First-principles data

[r2SCAN] rhombohedral BaBiO3: electron density-of-states effective mass = 0.58 mₑ, lightest principal electron mass = 0.23 mₑ, heaviest principal electron mass = 0.33 mₑ, vertical energy gap from the conduction band edge to the next band up = 4.38 eV, density of states effective mass of holes mdh = 4.02 mₑ, hole effective mass in the lightest direction = 0.66 mₑ
[r2SCAN] TaH (Cccm): cell volume per atom = 10.2 Å³ per atom
[HSE06] elpasolite K2NaInF6: theoretical minimum direct band gap = 7.66 eV, density = 3.42 g cm⁻³, ΔE vs. competing phases = 11 meV atom⁻¹
[PBE0] TlGeBr2Cl (No. 8): theoretical minimum direct band gap = 3.04 eV, density = 4.18 g cm⁻³
[r2SCAN+rVV10] delta-GaSe (No. 186): effective mass of electrons = 0.29 mₑ; vs experiment: GaSe (phase not stated): electron mass = 0.5 m_e (in the basal plane, indirect-gap conduction band minimum)
[r2SCAN+rVV10] LiBe2O2 (No. 166): density = 2.36 g cm⁻³, ΔE vs. competing phases = 277 meV atom⁻¹, cohesive energy = 5.16 eV atom⁻¹, total DOS at the Fermi energy = 0.09 per eV per atom
[r2SCAN+rVV10] Ga2TeSe2 (No. 9): magnetic moment = 0.00 Bohr magnetons per atom
[r2SCAN] CaMgIn (No. 189): density = 3.62 g cm⁻³, ΔE vs. competing phases = 6 meV atom⁻¹, cohesive energy = 2.48 eV atom⁻¹, total DOS at the Fermi energy = 0.62 per eV per atom
[r2SCAN] MgPt5Se (P4/mmm): magnetic moment = 0.00 Bohr magnetons per atom
[a constant relaxation time in r2SCAN with spin-orbit coupling] HgTiO3 (No. 12), temperature: 300, doping: 20: Seebeck coefficient at 300 K and an electron concentration of 10²⁰ cm⁻³ in the constant relaxation time approximation = -149 μV/K, S (p-type, 10²⁰ cm⁻³, 300 K, constant τ) = 358 μV/K
[r2SCAN] LiTi2Mo (No. 225): cell volume per atom = 15.4 Å³ per atom
[HSE06] CaPdF4 (No. 88): theoretical minimum direct band gap = 3.30 eV
[an independent-particle absorption spectrum (r2SCAN, shifted to HSE06's gap)] SnNb2O6 (No. 15): optical birefringence at 589 nm = 0.330, n(589 nm) = 2.62, theoretical absorption onset relative to the band gap = 0.13 eV
[rev-vdW-DF2] RbCuO (No. 139): ΔEf = -1.05 eV atom⁻¹
[HSE06] Rb3AgO (No. 194): theoretical minimum direct band gap = 1.93 eV, density = 3.17 g cm⁻³, ΔE vs. competing phases = 40 meV atom⁻¹
[r2SCAN+rVV10] Cs2LiBiBr6 (No. 164): ΔEf = -1.55 eV atom⁻¹